ωB97X-D3(BJ) run on the gas-phase ligand exchange Ru(CH2CHCH2)2(cod) + SiH3N(CH3)2 → Ru(CH2CHCH2)(N(CH3)2)(cod) + SiH3CH2CHCH2, cod: 1,5-cyclooctadiene finished: Ru-C distance (reacting bond in the first reactant) = 2.17 Å, Ru-C Mayer bond order (reacting bond in the first reactant) = 1.85, Hirshfeld charge on the Ru in the first reactant = 0.40 e, Si-N distance (reacting bond in the second reactant) = 1.72 Å, Si-N Mayer bond order (reacting bond in the second reactant) = 1.11, Hirshfeld charge on the Si in the second reactant = 0.34 e